First-principles data

1. amorphous Ga-Zn oxide (Ga:Zn = 5:1), O atom (neighbours Ga at 1.83 Å (which has 4 O), Ga at 1.93 Å (5 O), Ga at 1.94 Å (5 O)), defect-free, quenched sample 8, 1 eV broadening, energy scale calibrated to ZnO's measured peak: LAK with a full core hole on r2SCAN geometries (remark: not checked against measurements; a learned potential made the glass) O K-edge absorption cross section at the 1st of 2 peaks 1.11 Mb, σ_abs at O K-edge peak 2 of 2 0.80 Mb
2. a-Ga2O3, O atom (neighbours Ga at 1.88 Å (which has 4 O), Ga at 1.93 Å (4 O), Ga at 1.94 Å (5 O); 2.36 Å from the defect) at an O vacancy (charge 0; the missing O was bonded to 3 Ga; nearest metals Ga at 1.5 Å, Ga at 1.6 Å, Ga at 2.1 Å, Ga at 3.2 Å and Ga at 3.4 Å), spectrum broadened by 1 eV, photon energies calibrated using the experimental ZnO peak: r2SCAN with half a core hole (remark: not checked against measurements; a learned potential made the glass) O K-edge absorption cross section at the 1st of 4 peaks 0.89 Mb, σ_abs at O K-edge peak 2 of 4 0.88 Mb, absolute height of the 3rd of 4 oxygen K-edge absorption peaks 1.03 Mb, cross section at the 4th of 4 maxima in the O K-edge XANES 1.03 Mb
3. amorphous In-Zn oxide (In:Zn = 1:3), O atom (neighbours Zn at 1.94 Å (which has 3 O), Zn at 2.01 Å (4 O), Zn at 2.02 Å (4 O), Zn at 2.15 Å (4 O); 1.52 Å from the defect) at an O vacancy (charge +2; the missing O was bonded to 4 Zn; nearest metals Zn at 1.8 Å, Zn at 1.9 Å, Zn at 2.0 Å, Zn at 2.1 Å and Zn at 3.0 Å), 1 eV broadening, energy scale calibrated to ZnO's measured peak: LAK with a full core hole on r2SCAN geometries (remark: not checked against measurements; a learned potential made the glass) O K-edge absorption cross section at the 1st of 3 peaks 1.01 Mb, σ_abs at O K-edge peak 2 of 3 0.83 Mb, absolute height of the 3rd of 3 oxygen K-edge absorption peaks 0.52 Mb
4. amorphous In-Ga oxide (In:Ga = 2:1), O atom (neighbours Ga at 1.91 Å (which has 6 O), In at 2.06 Å (5 O), In at 2.12 Å (6 O)), defect-free, quenched sample 5, 1 eV broadening, energy scale calibrated to ZnO's measured peak: r2SCAN with a full core hole (remark: not checked against measurements; a learned potential made the glass) O K-edge absorption cross section at the 1st of 4 peaks 0.82 Mb, σ_abs at O K-edge peak 2 of 4 0.72 Mb, absolute height of the 3rd of 4 oxygen K-edge absorption peaks 0.79 Mb, cross section at the 4th of 4 maxima in the O K-edge XANES 0.36 Mb
5. a-In–Ga–Zn–O with cation ratio In:Ga:Zn = 10:1:1, O atom (neighbours Zn at 2.03 Å (which has 5 O), In at 2.11 Å (5 O), In at 2.16 Å (6 O), In at 2.28 Å (7 O)), defect-free quenched configuration #6, spectral broadening 1 eV, measured ZnO peak used as the energy calibration standard: LAK with a full core hole on r2SCAN geometries (remark: not checked against measurements; a learned potential made the glass) O K-edge absorption cross section at the 1st of 3 peaks 0.80 Mb, σ_abs at O K-edge peak 2 of 3 0.79 Mb, absolute height of the 3rd of 3 oxygen K-edge absorption peaks 0.47 Mb
6. underdense amorphous InGaZnO4 of density 5.24 g/cm³, O atom (neighbours Ga at 1.86 Å (which has 4 O), In at 2.19 Å (5 O), In at 2.33 Å (5 O), In at 2.36 Å (5 O)), defect-free quenched configuration #5, spectral broadening 1 eV, measured ZnO peak used as the energy calibration standard: r2SCAN with half a core hole (remark: not checked against measurements; a learned potential made the glass) O K-edge absorption cross section at the 1st of 2 peaks 0.88 Mb, σ_abs at O K-edge peak 2 of 2 1.12 Mb
7. a-In–Ga–Zn–O with cation ratio In:Ga:Zn = 1:1:2, O atom (of a hydroxyl; neighbours Zn at 1.99 Å (which has 4 O), In at 2.27 Å (6 O), In at 2.36 Å (6 O); H at 0.967 Å; 0.97 Å from the defect) at interstitial H (charge +1; as a hydroxyl; nearest metals Zn at 2.4 Å, In at 2.6 Å, In at 2.7 Å, Zn at 2.9 Å and Zn at 3.0 Å), spectrum broadened by 1 eV, photon energies calibrated using the experimental ZnO peak: r2SCAN with half a core hole (remark: not checked against measurements; a learned potential made the glass) O K-edge absorption cross section at the 1st of 4 peaks 0.99 Mb, σ_abs at O K-edge peak 2 of 4 0.95 Mb, absolute height of the 3rd of 4 oxygen K-edge absorption peaks 0.93 Mb, cross section at the 4th of 4 maxima in the O K-edge XANES 0.50 Mb
8. a-InGaO (In:Ga = 1:1), O atom (neighbours Ga at 1.82 Å (which has 4 O), Ga at 1.86 Å (5 O), In at 2.09 Å (5 O)), defect-free quenched configuration #6, spectral broadening 1 eV, measured ZnO peak used as the energy calibration standard: r2SCAN with a full core hole (remark: not checked against measurements; a learned potential made the glass) O K-edge absorption cross section at the 1st of 2 peaks 1.44 Mb, σ_abs at O K-edge peak 2 of 2 0.31 Mb
9. a-In–Ga–Zn–O with cation ratio In:Ga:Zn = 1:3:6, O atom (of a hydroxyl; neighbours Zn at 2.01 Å (which has 4 O), Zn at 2.01 Å (4 O), Ga at 2.03 Å (5 O); H at 0.997 Å; 1.0 Å from the defect) at interstitial H (charge +1; as a hydroxyl; nearest metals Zn at 2.3 Å, Zn at 2.4 Å, Ga at 2.5 Å, Zn at 2.6 Å and Ga at 2.7 Å), spectrum broadened by 1 eV, photon energies calibrated using the experimental ZnO peak: LAK with a full core hole on r2SCAN geometries (remark: not checked against measurements; a learned potential made the glass) O K-edge absorption cross section at the 1st of 2 peaks 0.92 Mb, σ_abs at O K-edge peak 2 of 2 1.75 Mb
10. a-GaZnO (Ga:Zn = 1:2), O atom (neighbours Zn at 1.81 Å (which has 3 O), Ga at 1.86 Å (4 O), Zn at 1.99 Å (4 O); 2.44 Å from the defect) at an O vacancy (charge +2; the missing O was bonded to 1 Ga and 3 Zn; nearest metals Ga at 2.1 Å, Zn at 2.4 Å, Zn at 2.4 Å, Zn at 2.6 Å and Zn at 3.3 Å), spectrum broadened by 1 eV, photon energies calibrated using the experimental ZnO peak: r2SCAN with a full core hole (remark: not checked against measurements; a learned potential made the glass; includes a lasting rearrangement of the glass) O K-edge absorption cross section at the 1st of 3 peaks 1.01 Mb, σ_abs at O K-edge peak 2 of 3 0.42 Mb, absolute height of the 3rd of 3 oxygen K-edge absorption peaks 0.34 Mb
11. a-In–Ga–Zn–O with cation ratio In:Ga:Zn = 2:1:1, O atom (neighbours Ga at 1.83 Å (which has 4 O), Zn at 2.04 Å (4 O), In at 2.13 Å (5 O), Zn at 2.32 Å (4 O); 2.01 Å from the defect) at an O vacancy (charge +2; the missing O was bonded to 1 In, 1 Ga and 2 Zn; nearest metals Zn at 1.9 Å, In at 2.4 Å, Zn at 2.8 Å, Ga at 2.8 Å and Ga at 3.6 Å), spectrum broadened by 1 eV, photon energies calibrated using the experimental ZnO peak: r2SCAN with a full core hole (remark: not checked against measurements; a learned potential made the glass; includes a lasting rearrangement of the glass) O K-edge XAS cross section at the maximum of the sole peak 1.25 Mb
12. amorphous In-Ga-Zn oxide (In:Ga:Zn = 1:2:1), O atom (neighbours Zn at 1.99 Å (which has 4 O), In at 2.16 Å (6 O), Ga at 2.18 Å (5 O), In at 2.23 Å (6 O)), defect-free, quenched sample 5, 1 eV broadening, energy scale calibrated to ZnO's measured peak: LAK with a full core hole on r2SCAN geometries (remark: not checked against measurements; a learned potential made the glass) O K-edge absorption cross section at the 1st of 2 peaks 1.01 Mb, σ_abs at O K-edge peak 2 of 2 0.73 Mb
13. a-In–Ga–Zn–O with cation ratio In:Ga:Zn = 4:2:3, O atom (neighbours Ga at 1.87 Å (which has 4 O), In at 2.13 Å (6 O), In at 2.16 Å (5 O)), defect-free quenched configuration #6, spectral broadening 1 eV, measured ZnO peak used as the energy calibration standard: r2SCAN with a full core hole (remark: not checked against measurements; a learned potential made the glass) O K-edge absorption cross section at the 1st of 4 peaks 0.96 Mb, σ_abs at O K-edge peak 2 of 4 0.74 Mb, absolute height of the 3rd of 4 oxygen K-edge absorption peaks 0.42 Mb, cross section at the 4th of 4 maxima in the O K-edge XANES 0.48 Mb
14. a-InZnO (In:Zn = 1:2), O atom (neighbours Zn at 1.97 Å (which has 4 O), In at 2.09 Å (5 O), In at 2.17 Å (6 O), In at 2.28 Å (5 O)), defect-free quenched configuration #6, spectral broadening 1 eV, measured ZnO peak used as the energy calibration standard: r2SCAN with half a core hole (remark: not checked against measurements; a learned potential made the glass) O K-edge absorption cross section at the 1st of 2 peaks 0.69 Mb, σ_abs at O K-edge peak 2 of 2 1.26 Mb
15. a-InGaO (In:Ga = 1:2), O atom (neighbours Ga at 1.80 Å (which has 4 O), Ga at 1.88 Å (4 O), In at 2.13 Å (5 O); 1.42 Å from the defect) at an O vacancy (charge +2; the missing O was bonded to 1 In and 2 Ga; nearest metals Ga at 1.7 Å, Ga at 1.9 Å, In at 2.2 Å, In at 3.2 Å and Ga at 3.5 Å), spectrum broadened by 1 eV, photon energies calibrated using the experimental ZnO peak: r2SCAN with a full core hole (remark: not checked against measurements; a learned potential made the glass) O K-edge absorption cross section at the 1st of 3 peaks 1.27 Mb, σ_abs at O K-edge peak 2 of 3 0.69 Mb, absolute height of the 3rd of 3 oxygen K-edge absorption peaks 0.70 Mb
16. a-In–Ga–Zn–O with cation ratio In:Ga:Zn = 3:2:1, O atom (of a hydroxyl; neighbours In at 2.09 Å (which has 5 O), In at 2.19 Å (6 O); H at 0.985 Å; 0.98 Å from the defect) at interstitial H (charge +1; as a hydroxyl; nearest metals In at 2.5 Å, In at 2.7 Å, In at 2.7 Å, In at 2.9 Å and Ga at 2.9 Å), spectrum broadened by 1 eV, photon energies calibrated using the experimental ZnO peak: r2SCAN with a full core hole (remark: not checked against measurements; a learned potential made the glass) O K-edge absorption cross section at the 1st of 2 peaks 1.38 Mb, σ_abs at O K-edge peak 2 of 2 0.34 Mb